{"formula": "wurtzite AlN with 4.17% B and 4.17% Y on the cation sublattice", "case": "fully relaxed, single Al44B2Y2N48 SQS", "xc": "DFT (PBEsol)", "static permittivity perpendicular to c (at fixed strain)": 8.94, "static permittivity along c (at fixed strain)": 10.39}
{"formula": "hydroxylated monoclinic HfO2(-111), with 2.3 terminal OH and 2.3 bridging OH per nm²", "case": "Cl atom (bonded to Hf of the surface; accepting an H bond from O) of reacted SiMe3Cl (split into C3H9Si (on O) and Cl (on Hf)), coverage 0.76 per nm²", "xc": "r2SCAN ΔSCF on r2SCAN+rVV10 geometries", "remark": "its lab check passed, but had no case like this; other products may be lower", "core-level Cl 2p3/2 binding energy (from the vacuum level of the adsorbate-free surface, calibrated to one measured line) [eV]": 203.21}
{"formula": "Pca2₁ Hf0.5Zr0.5O2 with Ge on 3.12% and Ti on 3.12% of the cation sites", "case": "fully relaxed, single Hf15Zr15GeTiO64 SQS", "xc": "DFT (PBEsol)", "remark": "not checked against measurements", "lattice constant a [Å]": 5.250, "lattice constant b [Å]": 5.015, "lattice constant c [Å]": 5.044}
{"formula": "dissociation of adsorbed TiI4 into adsorbed TiI3 and I on the Si-terminated (111) surface of C54-phase TiSi2 with 8.8 preadsorbed Si atoms per nm²", "case": "lateral cell area: 1.36 nm²", "xc": "rev-vdW-DF2", "remark": "this method missed its lab check on clean surfaces' barriers; the clean surface's value is doubtful", "energy of the transition state less that on the clean surface, both relative to the gas [eV]": 0.71}
{"formula": "diamond cubic Si", "sg": "Fd-3m", "case": "substitutional Hf, neutral, Hf relaxed off-center", "xc": "hybrid DFT (HSE06)", "remark": "from a small supercell, whose images affect the defect strongly", "distance from Hf to Si (the 3 nearest Si among the neighbors of Hf and of its starting site) [Å]": 2.52, "stretching force constant between Hf and Si (the 3 nearest Si among the neighbors of Hf and of its starting site) [eV/Å²]": 10.6, "distance from Hf to Si (the 4th nearest Si among the neighbors of Hf and of its starting site) [Å]": 2.81, "stretching force constant between Hf and Si (the 4th nearest Si among the neighbors of Hf and of its starting site) [eV/Å²]": 4.1}
{"formula": "fourth transition state in the aqueous cleavage of the Si-N bond of Si(NH2)3-NHSi(NH2)3 (a cluster model of silicon nitride) by HF with H3O⁺", "case": "3 further explicit waters, etchant at 1 mol/L, its parts already together, associative path; at this point: H transfer", "xc": "B3LYP-D4/C-PCM", "Si-N distance (bond to the leaving group) [Å]": 1.802, "magnitude of the imaginary frequency [cm-1]": 701}
{"formula": "6-cation-layer brookite TiO2(001) slab in vacuum", "case": "Miller indices referred to a 9.2 × 5.4 × 5.1 Å cell, 5 HF adsorbed per 50 Å² surface cell on each side", "xc": "one-shot HSE06 on r2SCAN+rVV10 orbitals and geometries", "remark": "not checked against measurements; some molecules are loosely bound and turn easily; sensitive to the arrangement of H; one-shot gaps come out too wide in this compound; the k-mesh can miss a band edge", "electron affinity (from the bulk band edge, mean of both faces) [eV]": 4.15}
{"formula": "gaseous MoMeCl4⁺", "case": "rearranged, cation of: tetrachloro(methyl)molybdenum", "xc": "ωB97M-V//ωB97X-D3(BJ)", "ground-state spin multiplicity": 3}